First-principles data

Task: estimate the HSE06+SOC result for valence-band holes in BaAs2 (Pc, monoclinic).
Answer: highest power factor over relaxation time (300 K) 13 ×10¹⁰ W/(m K² s), highest power factor over relaxation time (600 K) 23 ×10¹⁰ W/(m K² s) and highest power factor over relaxation time (900 K) 30 ×10¹⁰ W/(m K² s)

Task: estimate the r²SCAN+SOC result for mobile electrons in Ba3PtAl10O20 (C2/m, monoclinic) (remark: The electrons are so heavy that they may hop rather than move in bands, which the calculation assumes).
Answer: Seebeck coefficient at 300 K (doping 1e+18 per cm³) -736 μV/K, Seebeck coefficient at 300 K (doping 1e+19 per cm³) -537 μV/K, Seebeck coefficient at 300 K (doping 1e+20 per cm³) -337 μV/K and Seebeck coefficient at 300 K (doping 1e+21 per cm³) -121 μV/K